First-principles data

Calculations on gaseous Sc(SiH3)3 (name: tris(silyl)scandium) with ωB97M-V without VV10//ωB97X-D3(BJ) (remark: not checked against measurements) yield a mean static electronic polarisability of 22.4 Å3. With HISS, we obtain for the H(i)-V(Si) associate in diamond cubic Si in No. 227 (net magnetization 1 μB (q = 0), 2 μB (q = -1)) (remark: the spin is unsure) a ΔQ (0/-1) of 3.76 amu^½ Å and a ΔR_max between charge states 0 and -1 of 0.31 angstrom.